Calculated properties

Ti2Nb2N3 (C2/m) by r²SCAN => formation energy per atom -1.46 eV per atom
SrCuBi (P6_3/mmc, no. 194) by MACE-MPA-0+D3(BJ) (machine-learned potential) => formation energy per atom -0.52 eV per atom
Mn3Pb (Fm-3m) by r2SCAN+rVV10 (remark: not the ground state) => magnetic moment 2.91 μB per atom
LiIrTe2 (P6_3/mmc, no. 194) by vdW-DF3-opt2 => formation energy per atom -0.30 eV per atom
Ca3Ag2Zn (Cmmm, no. 65) by r²SCAN => intrinsic resistivity at 300 K 14.5 μΩ-cm
Sr2AgAuAsPO8 (Amm2, no. 38) by GGA-PBEsol => polycrystalline longitudinal sound velocity 4.707 km s⁻¹, S-wave velocity of the polycrystalline material 2.147 km s⁻¹, Debye temperature ΘD from the average sound velocity 295.7 K
InAl7N5P3 (Pm, no. 6) by TM => cell volume per atom 14.2 Å3/atom
ZnPt2Ga (I4/mmm) by PET-OMat-S (machine-learned potential) => formation energy per atom -0.56 eV per atom